First-principles data

ScVC₂ in R3̄m, rhombohedral, -2.4% isotropic strain within the (101̄0) plane by DFT (PBE) => strain normal to the (10-10) plane 1.492 %
Hf₃Zr₂O₁₀ in R3̄m, rhombohedral, +3% isotropic strain within the (101̄0) plane by DFT (PBEsol) => strain normal to the (10-10) plane -3.072 %